Calculated properties

Crystal; Space group; System; Theory; Remark; Result
Ba-Zn-Al compound BaZn2Al; R3m, no. 160; -; r2SCAN+D4; -; "DOS near EF (about ±0.2 eV) 0.699 states/eV per atom; mean carrier speed at the Fermi energy 4.007 10⁵ m/s"
Ti-Ni-Ga compound TiNi2Ga; P4/mmm, no. 123; (110)-oriented surface, film 4.3 angstroms in thickness; LDA; -; DOS near EF (about ±0.2 eV) 0.752 states/eV per atom
Ni4Au2Sn7; -; (001) film, about 8 Å thick (on the ordered crystal's own axes); OFR2; -; DOS near EF (about ±0.2 eV) 0.620 states/eV per atom
Pt-Pd-Zn compound Pt4PdZn5; P4/mmm, no. 123; (110)-oriented surface, film 6.0 angstroms in thickness; r2SCAN+SOC; doubtful; DOS near EF (about ±0.2 eV) 0.299 states/eV per atom
hafnium nickel germanide (Hf2NiGe2); C2/m, no. 12; (010)-oriented surface, film 3.9 angstroms in thickness; LDA; -; DOS near EF (about ±0.2 eV) 0.677 states/eV per atom
Sc4ZrN4; I4/m; -; HSE06; -; DOS near EF (about ±0.2 eV) 0.249 states/eV per atom
scandium cobalt iron germanide (ScCoFeGe2); I-4m2, no. 119; -; HISS; -; DOS near EF (about ±0.2 eV) 0.309 states/eV per atom
In5P2Sb3; -; thin film exposing the (010) face, thickness ≈ 9 Å, indices referred to the ordered cell; HSE06; -; DOS near EF (about ±0.2 eV) 0.447 states/eV per atom
Mn2TiS4; C2/m; (010) surface, 8.2 Å film; r2SCAN; -; "DOS near EF (about ±0.2 eV) 0.449 states/eV per atom; spin polarisation of the electronic states near the Fermi level 22.38 %; max. atomic spin moment ms 3.901 Bohr magnetons"
rubidium silver gallium fluoride (RbAgGaF6); C2, no. 5; -; OFR2; -; DOS near EF (about ±0.2 eV) 0.619 states/eV per atom
MgPt2Zn2Ga2; R-3m; (11-20) surface, 8.6 Å film; BEEF-vdW; -; DOS near EF (about ±0.2 eV) 0.368 states/eV per atom
Ba3Au3Ag2; Cmcm; (010) surface, 11.6 Å film; HSE06; -; DOS near EF (about ±0.2 eV) 0.404 states/eV per atom
CrB-type VB; Cmcm; -; HSE06; -; "DOS near EF (about ±0.2 eV) 0.225 states/eV per atom; mean carrier speed at the Fermi energy 4.967 10⁵ m/s"
Co-Cu-Al compound CoCu4Al5; C2/m, no. 12; -; WC; -; DOS near EF (about ±0.2 eV) 0.332 states/eV per atom
W-Pt-Cu compound WPtCu; P4/nmm, no. 129; -; vdW-DF; -; DOS near EF (about ±0.2 eV) 0.441 states/eV per atom
Ti-Ta-W compound Ti3TaW4; Cmm2, no. 35; (100)-oriented surface, film 7.9 angstroms in thickness; r2SCAN+D3(BJ); -; DOS near EF (about ±0.2 eV) 1.114 states/eV per atom
La-Ni-Au compound LaNiAu2; Cmcm, no. 63; (001)-oriented surface, film 15.0 angstroms in thickness; BLYP; -; DOS near EF (about ±0.2 eV) 0.488 states/eV per atom
Mn-Fe-Ni-Ga compound MnFeNiGa; F-43m, no. 216; (110)-oriented surface, film 8.0 angstroms in thickness; r2SCAN; -; "DOS near EF (about ±0.2 eV) 0.575 states/eV per atom; spin polarisation of the electronic states near the Fermi level -9.75 %; max. atomic spin moment ms 3.737 Bohr magnetons"
tantalum molybdenum sulfide (TaMoS4); Pc, no. 7; atomically thin sheet, 1L; r2SCAN+D3(BJ); -; DOS near EF (about ±0.2 eV) 0.454 states/eV per atom
Au-Cu-Zn compound Au5Cu6Zn; Immm, no. 71; (001)-oriented surface, film 11.8 angstroms in thickness; PBEsol; doubtful; DOS near EF (about ±0.2 eV) 0.347 states/eV per atom
Mg-La-Au-Zn compound MgLaAu4Zn2; R-3m, no. 166; (10-10)-oriented surface, film 5.1 angstroms in thickness; r2SCAN; -; DOS near EF (about ±0.2 eV) 0.540 states/eV per atom
strontium ruthenium iridium silicide (SrRuIrSi2); I-4m2, no. 119; (100)-oriented surface, film 10.4 angstroms in thickness; HSE06; -; DOS near EF (about ±0.2 eV) 0.377 states/eV per atom
Mn-Rh-Al compound MnRh2Al3; P4/mmm, no. 123; -; HSE06; -; "DOS near EF (about ±0.2 eV) 0.223 states/eV per atom; spin polarisation of the electronic states near the Fermi level 15.62 %; max. atomic spin moment ms 3.375 Bohr magnetons"
HfAsP; P4/nmm, no. 129; -; r2SCAN+SOC; -; DOS near EF (about ±0.2 eV) 0.328 states/eV per atom